With r2SCAN, we obtain for a (112)-oriented surface of orthorhombic ZrCuSn (Pnma, No. 62) a surface formation energy of 1.46 J/m².

Calculations on a (210)-oriented surface of orthorhombic ordered Hg$_{0.25}$Cd$_{0.75}$O (Pmn2$_1$, No. 31) with r2SCAN yield a surface formation energy of 0.77 J/m².

With r2SCAN, we obtain for monoclinic Zn$_3$Mo$_2$O$_9$ (P2$_1$/m, No. 11) a clamped-ion permittivity ε$_∞$ computed with the r2SCAN functional of 3.49.

Calculations on a (10-13)-oriented surface of hexagonal CaPd$_5$ (P6/mmm, No. 191) with r2SCAN yield a surface formation energy of 1.49 J/m².

With PBEsol, we obtain for monoclinic Nb$_{15}$IrC$_8$ (Cm, No. 8) a theoretical density of 8.55 g cm⁻³, a decomposition energy (negative if stable) of 98 meV per atom and a N(E$_F$) of 0.41 per eV per atom.

Calculations on a (001)-oriented surface of monoclinic Ag$_2$HgGeTeS$_3$ (Cm, No. 8) with r2SCAN (remark: may be polar) yield a surface formation energy of 0.73 J/m².

With r²SCAN+rVV10, we obtain for tetragonal ZrTi$_2$Ga$_5$ (I4/mmm, No. 139) (remark: metallic, and in good metals electrons carry most of the heat) a mean sound velocity (Debye average) of 3.76 km s⁻¹, a max. P-wave velocity V$_P$ over all directions of 5.91 km s⁻¹, a min. single-crystal sound speed (all directions) of 2.96 km s⁻¹, a Z$_{ac}$ (polycrystalline) of 39.6 MRayl and a Cahill's glass limit of the phonon thermal conductivity at room temperature of 0.96 W/m-K.

With r2SCAN, we obtain for Sc3ZnO (Cmcm) a formation enthalpy of -1.49 eV atom⁻¹.

With rev-vdW-DF2, we obtain for orthorhombic HfGeTe$_4$ (Cmc2$_1$, No. 36) a magnetic moment of 0.00 Bohr magnetons per atom.

Calculations on monoclinic LaCuI (C2/m, No. 12) with r²SCAN+rVV10 yield a magnetic moment of 0.00 Bohr magnetons per atom.

Calculations on trigonal ScGeTe$_3$ (P-31m, No. 162) (start: r²SCAN) with GW (G₀W₀@r²SCAN) yield a calculated energy gap of 1.29 eV.

With r2SCAN, we obtain for orthorhombic Sr$_3$Ag$_4$Si$_4$ (Immm, No. 71) a theoretical density of 5.34 g cm⁻³, a decomposition energy (negative if stable) of 82 meV per atom, an atomization energy per atom of 3.57 eV atom⁻¹ and a N(E$_F$) of 0.41 per eV per atom.